HfF₄(100), ligand transfer F* + AlCl(CH3)2 → CH3* + AlFCl(CH3), which hands CH3 to a top Hf atom (originally bonded to 6 F; already with 2 CH3 in place of as many F), surface unit cell of 1.52 nm²; HSE06-D3(BJ)//r²SCAN+rVV10 (remark: r2SCAN+rVV10 missed its lab check on barriers; a lower path may exist; the barrier may be largely the molecule's release from another site); energy barrier from the adsorbed state: 2.17 eV; ETS − E_separated reactants: 0.66 eV
gas-phase dissociative ionization e⁻ + MnEt(CO)4 → MnEt(CO)3⁺ (rearranged) + CO + 2 e⁻; ωB97M-V//ωB97X-D3(BJ) (remark: not checked against measurements; far from the other functionals; a ground state's spin is unsure); reaction threshold energy from thermochemistry at 0 K: 8.20 eV
β-Si₃N₄(0001) (6.0 NH₂/nm², 6.0 NH/nm²), C atom (in C6H14O3V; bonded to H, O and 2 C; one of 2 alike) of the adsorbed product of the step N-H* + VO(OiPr)3 → N-VO(OiPr)2* + iPrOH, adsorption density 0.67 nm⁻²; PBEsol ΔSCF on r²SCAN+rVV10 geometries (remark: not checked against measurements; the product may have lower forms); core-level C 1s binding-energy shift (relative to C bonded to H, O and 2 C in gaseous VO(OiPr)3): -1.27 eV
Co_2 cluster on the clean wurtzite ZnO(10-10) surface, most stable structure located, not reacted with the substrate; r²SCAN+rVV10 (remark: this method missed its lab check; rests on an intact structure that is metastable against reacting with the surface; the reference is hcp Co, though this method puts fcc lower); formation energy per atom with respect to bulk metal: 1.99 eV
In-Zn-O in the amorphous phase (In:Zn at. ratio 5:1), In atom (bonded to 5 O at 2.07 to 2.28 Å) (the lower in coupling of 2 such), pristine, quenched model 6; LAK on r²SCAN geometries (remark: such values missed their lab check, which had only other elements; a learned potential made the glass); nuclear quadrupole interaction constant C_Q(¹¹⁵In): -226 MHz
TaC (space group Fm-3m), He trapped at a vacancy of C; RPBE on rescaled r²SCAN geometries (remark: not checked against measurements); log10 of the vacancy concentration per host atom required to trap 50% of the He at 100 °C: -29.7; log10 of the vacancy concentration per host atom required to trap 50% of the He at 400 °C: -17.1; log10 of the vacancy concentration per host atom required to trap 50% of the He at 800 °C: -11.3
monoclinic ZrO₂, Ag(Zr), charge 0, spin 1/2, about C1 symmetry, nucleus: O with 3 Zr at 2.08 to 2.18 Å, 2.7 Å from the atom with the most spin; r²SCAN on HSE06 geometries (remark: a lower, rearranged state exists); electric quadrupole interaction constant eQV_zz/h of O-17: 0.93 MHz; spin density integrated over the atom's Voronoi cell: 0.029 electrons
gas-phase reaction WOCl₄ + CH₃CH(CH₃)OH → WO(CH₃CH(CH₃)O)Cl₃ + HCl; ωB97X-D3(BJ); length of the reacting W–Cl bond in the first reactant: 2.28 Å; Mayer bond index for the W-Cl bond that reacts in the first reactant: 1.10; Hirshfeld atomic charge on tungsten in reactant 1: 0.69 e; H–O interatomic distance for the bond undergoing reaction in the second reactant: 0.96 Å; Mayer bond order in reactant 2 of the H–O bond involved in the reaction: 0.98